DFT results

| Crystal | System | Functional | Remark | E_f at the most stable site (q = +1) [eV] | Minimum E_form over sites (q = -1, non-hydride structures omitted at q = -1) [eV] |
|---|---|---|---|---|---|
| amorphous gallium zinc oxide (Ga:Zn = 2:1 in atomic ratio) with interstitial hydrogen | mean over samples, EF = E_CBM, vs. ½H2 | HSE06 (relaxed in HSE06) | a learned potential made the glass; not checked against measurements | -0.31 | 0.03 |